DFT results

Formula  System  Method  Remark  Mean initial-state Ga 2p binding energy shift of 3 atoms at 3.4 Å from the defect centre, relative to the pristine crystal [eV]  Mean initial-state Ga 2p binding energy shift of 6 atoms at 4.1 Å from the defect centre, relative to the pristine crystal [eV]  Mean initial-state Ga 2p binding energy shift of 3 atoms at 4.8 Å from the defect centre, relative to the pristine crystal [eV]
ZB GaAs  boron–tellurium defect pair (B_{Ga}–Te_{As}), net charge +1 e  r²SCAN  such values missed their lab check, which had only other elements; one k-point can split like atoms by about 0.3 eV  0.48  0.30  0.20